First-principles data

According to r2SCAN ΔSCF, an O atom (of a hydroxyl; neighbours Zn at 1.96 Å (which has 5 O), Zn at 2.03 Å (4 O), In at 2.56 Å (4 O); H at 0.974 Å; 0.97 Å from the defect) at interstitial H (charge -1; as a hydroxyl; nearest metals Zn at 2.4 Å, Zn at 2.4 Å, Zn at 2.4 Å, Ga at 2.6 Å and In at 2.7 Å) in amorphous InGaZnO_x (In/Ga/Zn molar ratio 1/3/2) (remark: a learned potential made the glass; metals trap two of the electrons, and in HSE06 such forms are almost never as stable as charge +1; includes a lasting rearrangement of the glass; without the cell's charged background, about 0.2 eV higher per unit of positive charge) has a core-level O 1s binding-energy shift (relative to its element's mean in the defect-free film) of 0.45 eV.
At the HSEsol level, the Ca_Ga-H_i associate in GaN (in its lowest form at each charge) (remark: not checked against measurements) shows a transition level above valence band (+1/0) of 0.00 eV, a pressure coefficient of the transition level's height above the valence band (+1/0) of -5 meV/GPa and a pressure coefficient of the transition level's depth below the conduction band (+1/0) of 42 meV/GPa.
At the LAK on r2SCAN geometries level, an O atom (neighbours Ga at 1.85 Å (which has 2 O), Ga at 1.92 Å (5 O), In at 2.16 Å (6 O); 2.54 Å from the defect) at an O vacancy with one H 2.7 Å away (charge -1; as H on metal; the missing O was bonded to 1 In, 1 Ga and 1 Zn; the metals nearest to the vacant site are In at 1.3 Å, Ga at 1.6 Å, Zn at 2.7 Å, In at 3.1 Å and Ga at 3.4 Å) in amorphous InGaZnO4 (cooled at 270 K/ps) (remark: such values missed their lab check; a learned potential made the glass; metals trap two of the electrons, and in HSE06 such forms are almost never as stable as charge +1; the sign means little, as η is near 1) shows a quadrupole coupling C_Q of ¹⁷O of 4.10 MHz and a field-gradient asymmetry η of 0.93.
According to r2SCAN on r2SCAN+rVV10 geometries, intact adsorbed Mo(CO)6 on bare, unpassivated (101) surface of the anatase polymorph of TiO2 (coverage 0.86 per nm²) has a shift of the vacuum level by the adsorbate (relative to the adsorbate-free surface) of -0.60 eV.
At the r2SCAN+rVV10//rev-vdW-DF2 level, CH2 on F-precovered Rh(111) (11.9 F/nm²) (1.01 nm² cell) (remark: the same calculation in rev-vdW-DF2 missed its lab check on clean surfaces; the slab's lower magnetic state isn't used) shows a formation energy (against CH4(g) and H2(g)) of 1.15 eV and a change in adsorption energy from the clean surface (positive if weaker) of 0.54 eV.
At the DFT (r2SCAN) level, barium and tungsten co-doped Hf0.5Zr0.5O2, antipolar orthorhombic phase (Pbca), at 6.25% and 6.25% of cation sites, respectively (stress-free, one quasi-random Hf14Zr14Ba2W2O64 cell) (remark: not checked against measurements) shows a shortest edge of the pseudocubic cell of 5.083 Å, a middle edge of the pseudocubic cell of 5.135 Å and a longest edge of the pseudocubic cell of 5.271 Å.
At the PBEsol on r2SCAN geometries level, Ta_Al in NbAl3 in No. 139 (the lowest of the inequivalent sites) (remark: not checked against measurements) shows a solution energy (against bulk Ta and bulk Al) of 1.38 eV.
According to PBEsol on HSE06 geometries, Sr on Hf's site next to Ta on Hf's site in monoclinic HfO2 in P21/c (charge 0, spin 1/2, about C1 symmetry, nucleus: Sr with 7 O at 2.32 to 2.47 Å, part of the defect, 2.37 Å from the atom with the most spin) has a net spin on the atom (in its Voronoi cell) of 0.018 electrons.
According to ωB97X-D3(BJ), the oxidative addition [Rh(Me-amd)(CO)2] + SiH2Cl2 → [RhH(Me-amd)(SiHCl2)(CO)2] in the gas phase (Me-amd: N,N'-dimethylacetamidinate) has a reaction entropy at 298 K and 1 bar of -173.9 J/(mol K) and a zero-point contribution to the reaction enthalpy of 2.9 kJ/mol.
According to RPBE//rev-vdW-DF2, CH3CH2I(ad) → CH2CH2I(ad) + H(ad) on Cp/Ir(111) (Cp precoverage 1.9 × 10¹⁴ cm⁻²) (1.61 nm² cell) (remark: the layer has a lower arrangement that the search missed; further bonds break past the saddle; the reactant is unbound in this method, so this means little) has an activation barrier from the adsorbed reactant of 0.45 eV.
At the ωB97M-V//ωB97X-D3(BJ) level, the gas-phase dissociative ionization e⁻ + LaEt3 → LaEt2 + C2H5⁺ + 2 e⁻ (remark: not checked against measurements) shows a thermochemical threshold energy at 0 K of 10.79 eV.
At the DFT (r2SCAN) level, an O atom (bonded to 1 In and 2 Ga at 1.98 to 2.08 Å) in amorphous In-Ga mixed oxide with a molar In-to-Ga ratio of 1:5 (defect-free, quenched sample 7) (remark: such values missed their lab check; a learned potential made the glass) shows a quadrupole coupling C_Q of ¹⁷O of -4.13 MHz and a field-gradient asymmetry η of 0.86.
According to harmonic transition-state theory on optB88-vdW//rev-vdW-DF2, the reaction SiBrCl2* → SiBrCl* + Cl* on Si-terminated ZrSi2(021) (axes c < a < b) (remark: the same calculation in rev-vdW-DF2 missed its lab check on barriers; the barrier may be too low, as DFT didn't follow the whole path) has a log10 of the forward rate constant in s⁻¹ (200 °C) of 9.4, a log10 of the forward rate constant in s⁻¹ (300 °C) of 10.0, a log10 of the forward rate constant in s⁻¹ (400 °C) of 10.3 and a log10 of the backward rate constant in s⁻¹ (300 °C, per site at unit coverages) of 4.6.
At the HSE06-D3(BJ)//r2SCAN+rVV10 level, the ligand transfer F* + BBr3 → Br* + BFBr2, which hands Br to a top Li atom (originally bonded to 5 F) on LiF(100) surface (1.18 nm² cell) (remark: r2SCAN+rVV10 missed its lab check on barriers; a lower path may exist; the saddle may be that of another motion) shows an activation barrier (from the adsorbed state) of 0.50 eV, a transition-state energy (relative to the separated reactants) of -0.59 eV and a reverse barrier (from the adsorbed state) of 0.59 eV.
At the RPBE on rescaled r2SCAN geometries level, a free-standing 0.38 nm thick (101) film of W2N in I41/amd (6 atomic layers, both faces W-terminated and cut 0.94 Å above the next N/W layer) (remark: this method missed its lab check on elements' work functions) shows a work function of 4.07 eV.
According to hybrid DFT (HSE06), a Ge vacancy near the interface of SiO2 on Si0.5Ge0.5(001) strained to Si (4.9 Å into the Si0.5Ge0.5 from interface 2, at a site bonded to 2 Ge + 2 Si) (remark: one site in one model; a nearby site is lower; a lower state of another sort isn't counted; the defect moves or rebonds away from this site; not converged with the cell's size; this method missed its lab check) has an effective correlation energy U (charge -1) of 0.32 eV and an effective correlation energy U (charge -2) of 0.79 eV.
According to ωB97M-V/C-PCM//B3LYP-D4, the NH3-assisted aqueous reaction Si(NH2)3-OSiH3 + H2O (Si–O cleavage, Si oxynitride cluster model) (3 further explicit waters, etchant at 1 mol/L, associative path) (remark: this method missed its lab check; probably overstates the barrier, as another protonated group would leave first) has a Gibbs energy barrier at 25 °C (largest rise from the reactants or any minimum reached first, even off the path) of 76.8 kJ/mol and a log10 of the Eyring rate per bond in s⁻¹ (25 °C, 1 mol/L of etchant) of -0.7.
According to RPBE-D3//r2SCAN+rVV10, Ti(OiPr)4 adsorbed on fluorinated monoclinic ZrO2(-111), with 18.0 F per nm² (coverage 0.56 per nm², intact) (remark: not checked against measurements; the surface is metastable, as it has a lower form; a bond of the surface opens) has an adsorption energy (negative if bound) of -1.65 eV.
At the rev-vdW-DF2//r2SCAN+rVV10 level, the etch step (*Ge)(*GeH)GeF2 + HF(g) + H2O(g) → (*GeH)GeF3 + *GeH + H2O(g) (HF breaking the Ge-Ge back bond, with H2O as the proton's relay; once the site has reacted with 1 HF) on slab of Ge(110) whose top-layer atoms are each capped with one H (1.36 nm² cell) (remark: not checked against measurements; a better way to the gas may need less; other bonds change too) shows a desorption energy of the gaseous product of 0.31 eV.
At the optB88-vdW//rev-vdW-DF2 level, C* on Mo(321) with 18.9 pre-adsorbed O* per nm² (1.11 nm² cell) (remark: the same calculation in rev-vdW-DF2 missed its lab check on clean surfaces; the surface itself rearranges; the layer rearranges into a higher form than its reference, and a lower one may exist; the layer has a lower arrangement that the search missed; may include a further rebuilding of the surface) shows a formation energy (against CH4(g) and H2(g)) of 0.88 eV and a change in adsorption energy from the clean surface (positive if weaker) of -0.15 eV.
According to r2SCAN+rVV10 on r2SCAN geometries, an Au-atom interstitial in amorphous SiCN:H film material with hydrogen concentration of 39 at.% (charge +3, Fermi level at mid-gap, mean over cells' lowest sites) (remark: not checked against measurements; the glass is a bond-switching model; charge or spin leaves the guest in some cells) has a solution energy (against bulk Au) of 7.24 eV and a solution energy (against a free Au atom) of 3.42 eV.
According to hybrid DFT (HSE06), N on C's site next to S on C's site in 4H-SiC in P63mc (4H polytype, charge 0, spin 1/2, on the hexagonal site of C and the quasi-cubic site of C, about Cs symmetry, nucleus: Si with 3 C at 1.84 Å and 1 S at 2.33 Å, with the most spin) (remark: probably depends on the cell's size; the isotropic part lacks core polarization) has a principal ²⁹Si hyperfine value (smallest in size) of -34.4 MHz, a principal ²⁹Si hyperfine value (middle in size) of -34.5 MHz and a principal ²⁹Si hyperfine value (largest in size) of -117 MHz.
According to r2SCAN+rVV10, rock-salt AlN co-doped with 25 at.% Mg and 25 at.% Sn (cation basis) (stress-free, one quasi-random Al24Mg12Sn12N48 cell) (remark: this method missed its lab check) has an energy relative to the wurtzite phase of 231.5 meV per formula unit.
At the DD-r2SCAN level, Ni on Y's site in cubic Y2O3 in Ia-3 (on the Y site with 6 O neighbours at a mean 2.28 Å, net spin 1 μB at charge 0 and 2 μB at charge -1) (remark: such values missed their lab check) shows a vertical emission energy if radiative (electron capture at charge 0) of 3.75 eV and a vertical photoionization energy (electron release from charge -1) of 6.16 eV.
According to hybrid DFT (HSE06), Ru_Sn in rutile SnO2 (charge +1, spin 3/2, about D2h symmetry, nucleus: O with 3 Sn at 2.04 to 2.08 Å, 3.79 Å from the atom with the most spin, mean of 4 alike) has a principal ¹⁷O hyperfine value (smallest in size) of -1.62 MHz, a principal ¹⁷O hyperfine value (middle in size) of -1.99 MHz, a principal ¹⁷O hyperfine value (largest in size) of -3.55 MHz and a core-polarization part of the isotropic ¹⁷O hyperfine coupling of 0.58 MHz.
According to CCSD(T)//ωB97X-D3(BJ), the gas-phase ligand exchange TiH2CpCl + SiH4 → TiH3Cp + SiH3Cl (remark: not checked against measurements) has a reaction enthalpy at 298 K of 139.1 kJ/mol.
According to binary-encounter-Bethe (BEB) theory on G0W0 levels//ωB97X-D3(BJ), gaseous PhCOOH (name: benzoic acid) (remark: not checked against measurements) has a total electron-impact ionization cross section at 70 eV of 18.4 Å², a total electron-impact ionization cross section at 100 eV of 18.2 Å², a total electron-impact ionization cross section at 200 eV of 14.8 Å², a total electron-impact ionization cross section at 500 eV of 8.85 Å² and a total electron-impact ionization cross section at 1000 eV of 5.41 Å².
At the rev-vdW-DF2//r2SCAN+rVV10 level, the reaction O-Sn(tBu)(NMe2)2* + H2O → O-Sn(tBu)(NMe2)(OH)* + HNMe2 (co-reactant's ligand exchange; following O-H* + Sn(tBu)(NMe2)3 → O-Sn(tBu)(NMe2)2* + HNMe2; the grafted Sn is bonded to one O of the surface) on (101)-oriented alpha-cristobalite SiO2 with a silanol number of 4.9 OH/nm2 (all single silanols) (1.63 nm² cell) (remark: r2SCAN+rVV10 missed its lab check on barriers) shows an activation barrier (from the adsorbed state) of 0.28 eV, a transition-state energy (relative to the separated reactants) of -0.39 eV, a reverse barrier (from the adsorbed products) of 0.24 eV and an overall barrier (largest rise from any state to a later one, desorption included) of 0.66 eV.
According to r2SCAN+rVV10, an isolated Fe adatom on the clean (010) surface of NiSi (space group Pnma, shortest axis b) (remark: this method missed its lab check on barriers; probably depends on the cell's size; functionals disagree on its spin; the thin slab distorts; the surface is metastable, as it has a lower form) has a hopping diffusion barrier in the easiest direction of 1.015 eV and a hopping diffusion barrier in the second easiest direction of 1.700 eV.
According to RPBE, Mg on B's site next to N on B's site in h-BN in P63/mmc (at the measured lattice, charge +1, C1 symmetry, atom: the defect's N, with 3 N as neighbours) has a single-atom (Einstein) wavenumber (stiffest axis, with all other atoms held) of 1167 cm-1.
According to r2SCAN-D4//ωB97X-D3(BJ), the gas-phase dissociative electron attachment e⁻ + LaCl2(NEt2) → LaCl(NEt2) + Cl⁻ (remark: not checked against measurements) has a thermochemical threshold energy at 0 K of 1.71 eV.
At the r2SCAN+rVV10 level, perovskite LaLuO3 ((110) film at -2% biaxial strain, space group Pnma) (remark: not checked against measurements) shows an effective coordination number of Lu of 6, a largest displacement of Lu from its ideal site of 0.00 Å and a largest displacement of O from its ideal site of 0.74 Å.